Calculated properties

1. rutile SnO2 (P4_2/mnm, #136), indium at the tin position adjacent to indium at the tin position, charge +1, spin 3/2, about C1 symmetry, nucleus: O with 2 Sn at 2.16 to 2.18 Å and 1 In at 2.30 Å, 3.37 Å from the atom with the most spin: PBEsol on HSE06 geometries (remark: a lower, rearranged state exists; a state with opposed spins is lower; the ground state is unsure; not a gapped ground state in this method) isotropic part of the ¹⁷O hyperfine tensor -6.37 MHz, anisotropic part b of the ¹⁷O hyperfine interaction (A∥ = a_iso + 2b) -25.0 MHz, ¹⁷O NQCC -4.76 MHz, atomic spin population (Voronoi partitioning) 0.526 electrons
2. freestanding Hf0.5Zr0.5O2 membrane with (001) faces and 6 cation layers, derived from the monoclinic P21/c polymorph, Hf and Zr in alternate planes, 2×1 cell, bare, doped with 2 Gd for Hf and 1 O vacancy per 53 Å² cell, dopants in the second cation layer at the face with the lower vacuum level before doping: r2SCAN+rVV10 (remark: this method missed its lab check; includes a lasting rearrangement of the host) ΔE_seg with respect to the film centre (negative favours segregation) 0.028 eV per Gd
3. bare, unpassivated (-111) surface of the monoclinic polymorph of ZrO2, O atom (bonded to N, and to Zr of the surface) of intact adsorbed N2O, adsorbed at a surface density of 0.75 × 10¹⁴ per cm²: HSE06 ΔSCF on r2SCAN+rVV10 geometries (remark: not checked against measurements; less sure, as electrons probably drifted into a level that the hole pulls down) chemical shift ΔEb of the oxygen 1s binding energy relative to oxygen bonded to nitrogen in N2O vapour -0.73 eV
4. β-Ga2O3, beryllium at the gallium position adjacent to indium at the gallium position, charge 0, spin 1/2, on the Ga site with 4 O at a mean 1.84 Å and the Ga site with 6 O at a mean 2.00 Å, about C1 symmetry, nucleus: O with 3 Ga at 1.85 to 1.94 Å, 2.77 Å from the atom with the most spin: HSE local p-channel spin population (PAW-sphere projection) 0.018 electrons